{"formula": "α-cristobalite SiO2(101) with 4.9 single silanols per nm²", "case": "band of the bend of CH bonded to two C and Ir (mixed with the C-C stretch of CH bonded to two C and Ir; scissor of CH2 bonded to two C; the highest in wavenumber of 8 such; one mode per cell) at the reacting site after the step O-H* + Ir(EtCp)(cod) → O-Ir(cod)* + EtCpH (cod = 1,5-cyclooctadiene), 1.6 nm² cell", "xc": "r²SCAN+rVV10", "remark": "such values missed their lab check in r2SCAN+rVV10; the product may have lower forms", "harmonic frequency [cm-1]": 1474}